When Mg_i in GaInZnO4 (R3m) (ordered model, charge +2) is calculated with r2SCAN, the nearest-neighbor Mg–O distance (3 O atoms) is 2.06 Å, the Mg–O bond-stretching force constant (3 nearest O neighbours) is 2.7 eV/Å², the distance from Mg to each of its 4th through 6th closest O neighbors is 2.22 Å, the bond-stretching force constant k between Mg and its 4th through 6th closest O atoms is -0.2 eV/Å², the nearest-neighbor Mg–Zn distance (3 Zn atoms) is 2.44 Å and the Mg–Zn bond-stretching force constant (3 nearest Zn neighbours) is 5.5 eV/Å².